Calculations on ordered Ba₀.₅Ca₀.₅Te (P4/mmm, No. 123) (on the lattice of BaSrTe2) with hybrid DFT (HSE06) yield a calculated minimum direct band gap of 2.452 eV.